Simulation summary

- reactant complex of the gas-phase abstraction Rh(EtCp)(cod) + CH3 → Rh(cyclo[CH2CH2CHCHCH2CHCHCH])(EtCp) + CH4, doublet; cod: 1,5-cyclooctadiene: PBE0-D3(BJ)//ωB97X-D3(BJ) (remark: not checked against measurements) 298 K enthalpy referenced to the isolated reactants -2.8 kJ mol⁻¹
- the reactant complex of the gas-phase oxidative addition Co(CO)3 + CH3OH → CoH(CH3O)(CO)3, doublet: PBE0-D3(BJ)//ωB97X-D3(BJ) (remark: not checked against measurements) 298 K enthalpy referenced to the isolated reactants -36.1 kJ mol⁻¹
- post-reaction complex for the gas-phase ligand metathesis NiCl2 + AlH(CH3)2 → NiHCl + Al(CH3)2Cl, triplet state: r2SCAN-D4//ωB97X-D3(BJ) (remark: not checked against measurements) 298 K enthalpy referenced to the isolated reactants -173.7 kJ mol⁻¹
- the reactant complex of the gas-phase oxidative addition Ru(CH3)Cp(CO) + Cl2 → Ru(CH3)CpCl2(CO), singlet: PBE0-D3(BJ)//ωB97X-D3(BJ) (remark: not checked against measurements) 298 K enthalpy referenced to the isolated reactants -97.0 kJ mol⁻¹
- product complex of the gas-phase ligand exchange Co(acac)2 + SiH(CH3)3 → CoH(acac) + Si(CH3)3(OC(CH3)(CHC(CH3)(O))), quartet; acac: acetylacetonate: r2SCAN-D4//ωB97X-D3(BJ) (remark: not checked against measurements) 298 K enthalpy referenced to the isolated reactants 54.3 kJ mol⁻¹
- precursor complex in the gas-phase ligand metathesis of SiHCl2CH3 with Al(CH3)3 giving SiCl2(CH3)2 and AlH(CH3)2, S = 0: PW6B95-D3(BJ)//ωB97X-D3(BJ) (remark: not checked against measurements) 298 K enthalpy referenced to the isolated reactants -28.6 kJ mol⁻¹
- reactant complex of the gas-phase ligand exchange ScCp2Cl + Si2H6 → ScHCp2 + SiH3SiH2Cl, S = 0: PBE0-D3(BJ)//ωB97X-D3(BJ) (remark: not checked against measurements) 298 K enthalpy referenced to the isolated reactants -31.1 kJ mol⁻¹
- pre-reaction complex of the gas-phase addition WO2Cl2 + HCOOH → WO(HCOO)(OH)Cl2, S = 0: PW6B95-D3(BJ)//ωB97X-D3(BJ) (remark: not checked against measurements) 298 K enthalpy referenced to the isolated reactants -59.2 kJ mol⁻¹